First-principles data

1. AuS, (10-10) film, about 10 Å thick: GGA-PBE work function Φ 5.9 eV
2. PbGe (space group F-43m), (110) surface, 11.4 Å film: r²SCAN work function Φ 4.4 eV
3. (010) orthorhombic TiCoSi4 surface (space group Amm2, no. 38), 5.2 Å film: r²SCAN (remark: doubtful: the cell's symmetry or starting geometry may have kept it from a lower structure) work function Φ 4.5 eV
4. (010) orthorhombic Ti2HfCN2 surface (space group Imm2, no. 44), 6.5 Å film: r²SCAN work function Φ 2.9 eV
5. (010) orthorhombic TiNiSi surface (space group Pnma, no. 62), 7.3 Å film: GGA-PBE work function Φ 4.1 eV
6. TaNbC, (11-20) film, about 9 Å thick, with W for the outermost Ta: GGA-PBE work function Φ 3.7 eV
7. W2Co2BAs (space group Pmn21), (100) surface, 6.8 Å film: DFT-LDA work function Φ 5.0 eV
8. monoclinic TiSnS2Se2 (space group P2/m, no. 10), sheet, 1 layer: r²SCAN+rVV10 work function Φ 6.1 eV
9. (11-20) AlB2-type TaB2 surface, 7.7 Å film: rSCAN work function Φ 4.8 eV; vs experiment: TaB2 (P6/mmm): work function 4.06 eV (extrapolated to 0 K from linear high-temperature dependence)
10. ScTaB2 (space group Pmn21), (110) surface, 8.4 Å film: GGA-PBEsol work function Φ 3.8 eV
11. pyrite-type NiS2 (space group Pa-3), (001) surface, 11.0 Å film: GGA-PBEsol work function Φ 5.0 eV
12. (11-20) rhombohedral ordered PbS0.5Se0.5 surface (space group R-3m, no. 166), 6.5 Å film: GGA-PBEsol work function Φ 4.2 eV
13. Sc4AlN5 (space group C2/m), (100) surface, 4.5 Å film: r²SCAN work function Φ 3.6 eV
14. CdIn2 (space group C2/m), (001) surface, 15.2 Å film: GGA-PBEsol work function Φ 3.9 eV
15. Na6PbO5 (space group I4mm), (100) surface, 3.9 Å film: optB88-vdW work function Φ 3.7 eV
16. PdAuSn2 (space group P-3m1), (10-10) surface, 14.7 Å film: GGA-PBE work function Φ 4.2 eV
17. (11-20) rhombohedral ZrRuN2 surface (space group R-3m, no. 166), 5.0 Å film: GGA-PBEsol work function Φ 4.3 eV
18. InSb, (110) film, about 9 Å thick, with N for the outermost Sb: GGA-PBE work function Φ 4.5 eV
19. (100) orthorhombic TaWMo surface (space group Fmm2, no. 42), 6.4 Å film: GGA-PBEsol work function Φ 4.1 eV
20. In2TeSe, (110) film, about 9 Å thick ({100} on the underlying cubic axes), with Mn for the outermost In: GGA-PBE (remark: doubtful) work function Φ 4.3 eV
21. HfTa (space group R-3m), (11-20) surface, 9.1 Å film: GGA-PBEsol work function Φ 3.4 eV
22. NiCu2 (space group C2/m), (100) surface, 11.4 Å film: GGA-PBE work function Φ 4.4 eV
23. TaSTe (space group I-4m2), (001) surface, 10.4 Å film: vdW-DF2 work function Φ 4.9 eV
24. (001) C49 ZrSi2 surface, 5.5 Å film: r²SCAN work function Φ 4.3 eV; vs experiment: ZrSi2 (Cmcm): work function 3.95 eV